Computed values

Compound	System	Method	R(Zn-As) in the transition-state geometry, new bond [Å]	R(C-As) in the transition-state geometry, new bond [Å]	Transition-state interatomic distance of the Zn–C bond broken in the reaction [Å]	Lower bound on the imaginary frequency of the transition state [cm⁻¹]
bare GaAs(111)B-(2×2)	reaction Zn(CH3)2(g) → ZnCH3* + CH3* (dissociative adsorption) at two atoms of one trimer (bare As and bare As), 1.66 nm² surface cell	r2SCAN+rVV10	3.23	2.29	2.26	157